First-principles data

According to DFT-LDA, a (11-20)-oriented hexagonal Mg2PtSn surface (P63/mmc, No. 194) (t_film = 11.5 Å) (remark: doubtful) has a density of states within about 0.2 eV of the Fermi level of 0.263 states/eV per atom. According to r2SCAN+D3(BJ)-ATM+SOC, the (101) surface of MgRu2Al3 (P4/mmm) (11.7 Å film) has a density of states within about 0.2 eV of the Fermi level of 0.428 states/eV per atom. At the r2SCAN+D3(BJ)-ATM+SOC level, the (111) surface of Ca2Rh (Fm-3m) (15.7 Å film) shows a density of states within about 0.2 eV of the Fermi level of 0.815 states/eV per atom. According to optB88-vdW, the (110) surface of VPd2Au2 (I4/mmm) (5.9 Å film) has a density of states within about 0.2 eV of the Fermi level of 0.917 states/eV per atom. According to AM05, trigonal PtCu4Ga (P-3m1, No. 164) has a density of states within about 0.2 eV of the Fermi level of 0.330 states/eV per atom. At the HISS level, monoclinic La2Ni (C2/m, No. 12) shows a density of states within about 0.2 eV of the Fermi level of 0.899 states/eV per atom. At the PBEsol+U level, tetragonal GdCuGa3 (I4mm, No. 107) shows a density of states within about 0.2 eV of the Fermi level of 0.240 states/eV per atom, a spin polarisation near the Fermi level of -12.01 % and a largest spin moment on one atom of 6.926 μB. At the r2SCAN meta-GGA level, a (110)-oriented orthorhombic CaCuO2 surface (Cmmm, No. 65) (t_film = 8.1 Å) shows a density of states within about 0.2 eV of the Fermi level of 0.899 states/eV per atom.